RhSnPb [Ima2] by LAK (remark: doubtful: it includes the strain energy of another functional's geometry) -> ΔH_mix relative to RhSn2 (I4/mcm) and RhPb2 (I4/mcm) 27.57 meV per atom